First-principles data

When monoclinic SiGe in P21/m, #11 (+2% biaxial strain parallel to (001), zero out-of-plane strain) is calculated with MACE-MPA-0 (machine-learned potential), the strain-induced change in total energy is 9.819 meV/atom and the avg. in-plane stress (+ = tension) is 3.444 GPa.

We ran PBE on cubic RbO4Cl in F-43m, #216 ((001) in-plane biaxial strain of +1.2%) and found that its strain-induced change in total energy is 0.191 meV/atom and its avg. in-plane stress (+ = tension) is 0.228 GPa.

We ran CHGNet 0.3.0 (machine-learned potential) on orthorhombic Fe2PtNi in Pmm2, #25 ((010) in-plane biaxial strain of -1%) and found that its strain-induced change in total energy is 0.863 meV/atom and its avg. in-plane stress (+ = tension) is -1.014 GPa.

We ran PBE+D3(BJ) on trigonal WSSe in P-3m1, #164 ((0001) in-plane biaxial strain of +2.4%) and found that its strain-induced change in total energy is 16.64 meV/atom and its avg. in-plane stress (+ = tension) is 5.832 GPa.

We ran PET-OMAD-S (machine-learned potential) on Zr3NbC4 in R-3m (+0.5% biaxial strain in the (0001) plane) and found that its strain-induced change in total energy is 0.815 meV/atom and its avg. in-plane stress (+ = tension) is 2.123 GPa.

We ran GFN1-xTB (tight binding) on hexagonal SnGe2 in P-6m2, #187 ((0001) in-plane biaxial strain of +2%) and found that its strain-induced change in total energy is 7.508 meV/atom and its avg. in-plane stress (+ = tension) is 2.263 GPa.

When cubic Ba2SnTiO6 in Fm-3m, #225 (uniaxial strain ε = -1% along [110]) is calculated with PBEsol, the strain-induced change in total energy is 1.185 meV/atom and the uniaxial stress (tension positive) is -2.664 GPa.

We ran revPBE+D3(BJ) on rhombohedral AgAlSSe in R3m, #160 ((0001) in-plane biaxial strain of -1.5%) and found that its strain-induced change in total energy is 1.857 meV/atom and its avg. in-plane stress (+ = tension) is -0.840 GPa.

We ran PBE on tetragonal WCrO6 in P4/mmm, #123 (-3% biaxial strain parallel to (001), zero out-of-plane strain) and found that its strain-induced change in total energy is 46.85 meV/atom and its avg. in-plane stress (+ = tension) is -21.00 GPa.

We ran PET-OMat-S (machine-learned potential) on orthorhombic Cs2CuNbSe4 in Fddd, #70 (uniaxial strain ε = +3% along [001]) and found that its strain-induced change in total energy is 1.489 meV/atom and its uniaxial stress (tension positive) is 0.425 GPa.

When wilkmanite (Ni3Se4) ((010) in-plane biaxial strain of +1.5%) is calculated with SevenNet-0 (machine-learned potential), the strain-induced change in total energy is 1.579 meV/atom and the avg. in-plane stress (+ = tension) is 0.969 GPa.

We ran PET-OMat-S (machine-learned potential) on rhombohedral HfZr4N5 in R-3m, #166 ((0001) in-plane biaxial strain of -1%) and found that its strain-induced change in total energy is 2.969 meV/atom and its avg. in-plane stress (+ = tension) is -4.004 GPa.